DFT results

Q: What does r²SCAN give for BaScGa (P4/nmm)?
A: The electrons per atom (filled shells, Ba 5p) is 6.0, the band centre from the Fermi level (filled shells, Ba 5p) is -14.02 eV, the electrons per atom (filled shells, Sc 3d) is 1.7, the band centre from the Fermi level (filled shells, Sc 3d) is -1.02 eV, the electrons per atom (filled shells, Ga 4s) is 1.4 and the band centre from the Fermi level (filled shells, Ga 4s) is -5.67 eV.

Task: estimate the r²SCAN result for GaAl14Ge (Amm2).
Answer: electrons per atom (filled shells, Ga 4s) 1.2, band centre from the Fermi level (filled shells, Ga 4s) -5.70 eV, electrons per atom (filled shells, Ga 4p) 2.1, band centre from the Fermi level (filled shells, Ga 4p) -4.55 eV, electrons per atom (filled shells, Al 3p) 2.0 and band centre from the Fermi level (filled shells, Al 3p) -4.62 eV

Q: What does r²SCAN give for Cs2HgF4 (I4/mmm)?
A: The electrons per atom (filled shells, Cs 5p) is 5.9, the band centre from the valence band top (filled shells, Cs 5p) is -6.34 eV, the electrons per atom (filled shells, Hg 5d) is 9.9, the band centre from the valence band top (filled shells, Hg 5d) is -4.21 eV, the electrons per atom (filled shells, F 2p) is 5.8 and the band centre from the valence band top (filled shells, F 2p) is -2.32 eV.

Task: estimate the r2SCAN+rVV10 result for C7H7N3 (Pca21).
Answer: electrons per atom (filled shells, C 2p) 2.7, band centre from the valence band top (filled shells, C 2p) -5.73 eV, electrons per atom (filled shells, H 1s) 0.6, band centre from the valence band top (filled shells, H 1s) -7.31 eV, electrons per atom (filled shells, N 2p) 3.9 and band centre from the valence band top (filled shells, N 2p) -5.42 eV

Q: What does r2SCAN+rVV10 give for InCrTe4 (C2/m)?
A: The electrons per atom (filled shells, In 5s) is 1.2, the band centre from the Fermi level (filled shells, In 5s) is -5.72 eV, the electrons per atom (filled shells, In 5p) is 1.9, the electrons per atom (filled shells, Cr 3d) is 4.9, the band centre from the Fermi level (filled shells, Cr 3d) is -1.97 eV and the electrons per atom (filled shells, Te 5s) is 1.8.

Q: What does r²SCAN give for Y2RhGa3 (P63/mmc)?
A: The electrons per atom (filled shells, Ga 4p) is 2.3 and the band centre from the Fermi level (filled shells, Ga 4p) is -3.31 eV.

Q: What does r2SCAN+U give for VSbF5 (C2/c)?
A: The electrons per atom (filled shells, V 3d) is 3.4, the band centre from the valence band top (filled shells, V 3d) is -0.80 eV, the electrons per atom (filled shells, Sb 5s) is 1.7, the band centre from the valence band top (filled shells, Sb 5s) is -8.44 eV, the electrons per atom (filled shells, Sb 5p) is 1.1 and the band centre from the valence band top (filled shells, Sb 5p) is -7.52 eV.

Task: estimate the r²SCAN result for Ba4Zn3Ge5 (P-6m2).
Answer: electrons per atom (filled shells, Ba 5p) 6.0, band centre from the Fermi level (filled shells, Ba 5p) -13.66 eV, electrons per atom (filled shells, Zn 3d) 10, band centre from the Fermi level (filled shells, Zn 3d) -7.27 eV, electrons per atom (filled shells, Ge 4s) 1.6 and band centre from the Fermi level (filled shells, Ge 4s) -8.05 eV

Task: estimate the r²SCAN result for NaCl-type promethium mononitride.
Answer: electrons per atom (filled shells, Pm 5d) 1.5, band centre from the valence band top (filled shells, Pm 5d) -1.78 eV, electrons per atom (filled shells, N 2p) 4.1 and band centre from the valence band top (filled shells, N 2p) -1.57 eV

Task: estimate the r²SCAN result for La3RhPd2In3 (P-62m).
Answer: electrons per atom (filled shells, Pd 4d) 9.2, band centre from the Fermi level (filled shells, Pd 4d) -3.29 eV, electrons per atom (filled shells, In 5s) 1.1, band centre from the Fermi level (filled shells, In 5s) -5.61 eV, electrons per atom (filled shells, In 5p) 2.0 and band centre from the Fermi level (filled shells, In 5p) -2.17 eV

Task: estimate the r2SCAN+rVV10 result for KHg2InSe4 (I222).
Answer: electrons per atom (filled shells, K 3p) 6.0, band centre from the valence band top (filled shells, K 3p) -12.78 eV, electrons per atom (filled shells, Hg 5d) 9.9, band centre from the valence band top (filled shells, Hg 5d) -6.43 eV, electrons per atom (filled shells, In 5s) 1.0 and band centre from the valence band top (filled shells, In 5s) -5.55 eV

Task: estimate the r²SCAN result for Ba2PdTiO6 (Fm-3m).
Answer: electrons per atom (filled shells, O 2p) 5.1 and band centre from the valence band top (filled shells, O 2p) -2.20 eV

Task: estimate the r²SCAN result for Pd5AuAs (P4/mmm).
Answer: electrons per atom (filled shells, Pd 4d) 9.3, band centre from the Fermi level (filled shells, Pd 4d) -2.70 eV, electrons per atom (filled shells, Au 5d) 9.7, band centre from the Fermi level (filled shells, Au 5d) -4.14 eV, electrons per atom (filled shells, As 4s) 1.6 and band centre from the Fermi level (filled shells, As 4s) -12.30 eV

Task: estimate the r2SCAN+rVV10 result for KCuP2Se5 (P21/c).
Answer: electrons per atom (filled shells, K 3p) 6.0, band centre from the valence band top (filled shells, K 3p) -13.67 eV, electrons per atom (filled shells, Cu 3d) 9.8, band centre from the valence band top (filled shells, Cu 3d) -1.51 eV, electrons per atom (filled shells, P 3p) 3.0 and electrons per atom (filled shells, Se 4p) 4.5

Q: What does r²SCAN give for CsV3O6(SeO3)2 (P63)?
A: The electrons per atom (filled shells, O 2p) is 4.8 and the band centre from the valence band top (filled shells, O 2p) is -2.55 eV.

Task: estimate the r2SCAN+rVV10 result for PtSc7Br12 (R-3).
Answer: electrons per atom (filled shells, Pt 5d) 8.7, band centre from the valence band top (filled shells, Pt 5d) -4.40 eV, electrons per atom (filled shells, Sc 3d) 1.7, band centre from the valence band top (filled shells, Sc 3d) -2.98 eV, electrons per atom (filled shells, Br 4p) 5.4 and band centre from the valence band top (filled shells, Br 4p) -5.23 eV

Q: What does r²SCAN give for Mg2GaAs (Cm)?
A: The electrons per atom (filled shells, Ga 4s) is 1.1, the band centre from the Fermi level (filled shells, Ga 4s) is -6.99 eV, the electrons per atom (filled shells, Ga 4p) is 2.6, the band centre from the Fermi level (filled shells, Ga 4p) is -3.15 eV, the electrons per atom (filled shells, As 4s) is 1.8 and the band centre from the Fermi level (filled shells, As 4s) is -11.67 eV.

Task: estimate the r2SCAN+rVV10 result for C5H5BrCuIN2 (P21/c).
Answer: electrons per atom (filled shells, H 1s) 0.5, band centre from the valence band top (filled shells, H 1s) -7.60 eV, electrons per atom (filled shells, I 5p) 5.5, band centre from the valence band top (filled shells, I 5p) -3.06 eV, electrons per atom (filled shells, Br 4p) 5.0 and band centre from the valence band top (filled shells, Br 4p) -3.73 eV

Q: What does r2SCAN+rVV10 give for CdBiSb (C2/m)?
A: The electrons per atom (filled shells, Cd 4d) is 10, the band centre from the Fermi level (filled shells, Cd 4d) is -9.15 eV, the electrons per atom (filled shells, Bi 6s) is 1.9, the band centre from the Fermi level (filled shells, Bi 6s) is -11.08 eV, the electrons per atom (filled shells, Bi 6p) is 3.3 and the band centre from the Fermi level (filled shells, Bi 6p) is -3.02 eV.

Q: What does r²SCAN give for La3ZnAl3 (C2/m)?
A: The electrons per atom (filled shells, La 5d) is 2.2, the band centre from the Fermi level (filled shells, La 5d) is -1.50 eV, the electrons per atom (filled shells, La 4f) is 0.1, the band centre from the Fermi level (filled shells, La 4f) is -0.99 eV, the electrons per atom (filled shells, Zn 3d) is 9.9 and the band centre from the Fermi level (filled shells, Zn 3d) is -7.16 eV.

Task: estimate the r²SCAN result for Y2Pd12Ga7 (P-3).
Answer: electrons per atom (filled shells, Y 4d) 1.8, band centre from the Fermi level (filled shells, Y 4d) -2.72 eV, electrons per atom (filled shells, Pd 4d) 9.3, band centre from the Fermi level (filled shells, Pd 4d) -3.29 eV, electrons per atom (filled shells, Ga 4s) 1.2 and band centre from the Fermi level (filled shells, Ga 4s) -7.01 eV

Task: estimate the r2SCAN+rVV10 result for C38H32As2 (C2).
Answer: electrons per atom (filled shells, As 4p) 2.9 and band centre from the valence band top (filled shells, As 4p) -2.46 eV

Q: What does r²SCAN give for Rh6IrPt5 (Immm)?
A: The electrons per atom (filled shells, Rh 4d) is 8.2, the band centre from the Fermi level (filled shells, Rh 4d) is -2.93 eV, the electrons per atom (filled shells, Ir 5d) is 7.8, the band centre from the Fermi level (filled shells, Ir 5d) is -3.67 eV, the electrons per atom (filled shells, Pt 5d) is 8.8 and the band centre from the Fermi level (filled shells, Pt 5d) is -3.95 eV.

Q: What does r²SCAN give for diaspore (aluminum oxide hydroxide)?
A: The electrons per atom (filled shells, Al 3p) is 0.7, the band centre from the valence band top (filled shells, Al 3p) is -3.84 eV, the electrons per atom (filled shells, O 2p) is 5.1, the band centre from the valence band top (filled shells, O 2p) is -2.93 eV, the electrons per atom (filled shells, H 1s) is 0.4 and the band centre from the valence band top (filled shells, H 1s) is -6.49 eV.